double perovskite Ca₂AlNbO₆, neutral Nb monovacancy (VNb), 40-atom simulation cell; DFT (r2SCAN); average outward movement of the atoms coordinating the defect site: 0.147 Å; maximum host-atom displacement: 0.365 Å
cubic La₂RuPd [Fm3̄m], neutral Ru monovacancy (VRu), 32-atom simulation cell; DFT (r2SCAN); average outward movement of the atoms coordinating the defect site: 0.054 Å; maximum host-atom displacement: 0.054 Å
tetragonal La₂Rh₃ZnSi₄ [P4̄m2], neutral Zn monovacancy (VZn), 40-atom simulation cell; DFT (r2SCAN); average outward movement of the atoms coordinating the defect site: -0.055 Å; maximum host-atom displacement: 0.114 Å
monoclinic LiTiP₂O₇ [P2₁], neutral Ti monovacancy (VTi), 44-atom simulation cell; DFT (r2SCAN) (remark: doubtful: a label or description may not fit the structure that was computed); average outward movement of the atoms coordinating the defect site: 0.170 Å
triclinic Ta₂Sn₃Se₁₀ [P1̄], neutral Se monovacancy (VSe) (site 2 of 5), 30-atom simulation cell; r2SCAN+D3(BJ); average outward movement of the atoms coordinating the defect site: 0.326 Å; maximum host-atom displacement: 0.456 Å
trigonal ordered In₀.₅Ga₀.₅Se [P3m1], neutral Ga monovacancy (VGa) (site 2 of 2), 32-atom simulation cell; r2SCAN+D3(BJ); average outward movement of the atoms coordinating the defect site: -0.531 Å; maximum host-atom displacement: 1.128 Å
RuPt4Cu2Al [P4/mmm], neutral Cu vacancy (next to 8 Pt and 4 Ru), 32-atom cell; DFT (r2SCAN); average outward movement of the atoms coordinating the defect site: -0.035 Å; maximum host-atom displacement: 0.041 Å
tetragonal LaZn₂GaGe [P4/nmm], neutral Ga monovacancy (VGa), 40-atom simulation cell; DFT (r2SCAN); average outward movement of the atoms coordinating the defect site: -0.094 Å; maximum host-atom displacement: 0.097 Å
monoclinic Hf₆C₅O [C2/m], neutral C monovacancy (VC) (site 2 of 3), 36-atom simulation cell; DFT (r2SCAN); average outward movement of the atoms coordinating the defect site: 0.086 Å; maximum host-atom displacement: 0.106 Å
Sc6SbAs3S2 [P-1], neutral As-on-Sc antisite (next to 3 As and 3 S), 36-atom cell; DFT (r2SCAN); average outward movement of the atoms coordinating the defect site: 0.090 Å; maximum host-atom displacement: 0.157 Å
RhPdCu6 [P4/mmm], neutral Pd vacancy, 32-atom cell; DFT (r2SCAN); average outward movement of the atoms coordinating the defect site: -0.055 Å; maximum host-atom displacement: 0.062 Å
tetragonal YPd₄P₂ [P4₂/mnm], neutral P monovacancy (VP), 28-atom simulation cell; DFT (r2SCAN); average outward movement of the atoms coordinating the defect site: 0.031 Å; maximum host-atom displacement: 0.263 Å
rhombohedral KRuO₃ [R3̄], neutral K monovacancy (VK), 70-atom simulation cell; DFT (r2SCAN) (remark: doubtful: the cells may differ in a second way, such as a distortion that only some of them made, so their differences needn't come from the stated change); average outward movement of the atoms coordinating the defect site: -0.092 Å; maximum host-atom displacement: 0.500 Å
Mg2Pt9Ga [P4/mmm], neutral Pt vacancy (site 2 of 4), 24-atom cell; DFT (r2SCAN); average outward movement of the atoms coordinating the defect site: -0.030 Å; maximum host-atom displacement: 0.123 Å
hexagonal Zr₂Ti₃Al [P6̄2c], neutral Al-on-Zr antisite defect (AlZr), 36-atom simulation cell; DFT (r2SCAN); average outward movement of the atoms coordinating the defect site: -0.044 Å; maximum host-atom displacement: 0.137 Å
orthorhombic AlSi₂O₆ [C222], neutral Al monovacancy (VAl), 36-atom simulation cell; DFT (r2SCAN); average outward movement of the atoms coordinating the defect site: -0.119 Å; maximum host-atom displacement: 0.147 Å